F6ScY in Fm-3m, #225 | r²SCAN | distance to the next valence band 0.00 eV
Ir2Mg6Zn in P4_2/mnm, #136 | r²SCAN | absorption of a small sphere in water (400 to 700 nm) 18 μm²/μm³ | absorption of a small sphere in water (700 to 1350 nm) 4.8 μm²/μm³
AsLuPd in P-62m, #189 | r²SCAN | permittivity at 633 nm (ε1) 10 | permittivity at 633 nm (ε2) 19
MnPtSe4 in C2/m, #12 | r2SCAN+rVV10 | shear modulus 22.8 GPa | Young's modulus 57.2 GPa | Poisson ratio 0.26 | density 7.37 g/cm³ | hydrostatic bulk modulus 25.4 GPa | universal anisotropy index 5.1
B4RhYb in Pbam, #55 | r²SCAN | permittivity at 633 nm (ε1) 8.2 | permittivity at 633 nm (ε2) 17
Ba3CaO9Pt2 in P-3m1, #164 | r²SCAN | net moment 0.13 μB/atom
Br6CaMgSr in P-31c, #163 | HSE | computed least direct gap 5.55 eV | computed band gap with spin-orbit coupling 5.45 eV
KPrPdO3 in C2/m | HSE (remark: 4f levels left out) | computed least direct gap 2.56 eV